First-principles data

At the DFT-LDA level, Au (R-3m) (remark: doubtful: it includes the strain energy of another functional's geometry) shows an E − E_fcc of 0.50 meV per atom.